1. amorphous Al2O3 with 7.2 OH per nm², reaction GaCl3 → GaCl2* + Cl*, 1.11 nm² cell: r²SCAN+rVV10 (remark: one patch of a glass that a learned potential made; other bonds change too; the slab has a lower form) d_TS(Ga–O) of the bond formed in the reaction 1.94 Å, d_TS(Cl–Al) of the bond formed in the reaction 2.19 Å, d_TS(Ga–Cl) of the bond cleaved in the reaction 3.23 Å, lower bound on the saddle-point imaginary frequency 28 1/cm